Calculated properties

| Compound | Space group | Method | Result |
|---|---|---|---|
| NaNp2F8 | C2/m | r²SCAN | calculated whole band gap of the insulating spin 6.18 eV |
| LaNiCu | C2/m | r²SCAN | absorption of a small sphere in water (400 to 700 nm) 16 μm²/μm³; absorption of a small sphere in water (700 to 1350 nm) 5.3 μm²/μm³ |
| Sc-Mg-Ag compound Sc₂Mg₃Ag₄ | P-3m1 | r²SCAN | interband ε2 (0.5 eV) 93; interband ε2 (0.75 eV) 49; interband ε2 (1 eV) 32; interband ε2 (1.25 eV) 19; interband ε2 (1.5 eV) 14; interband ε2 (2 eV) 9.2 |
| tantalum vanadium antimonide (Ta₃V₃Sb₂) | R32 | r²SCAN | nearest neighbours (Ta–V) 2.55 Å; nearest neighbours (V–Sb) 2.81 Å |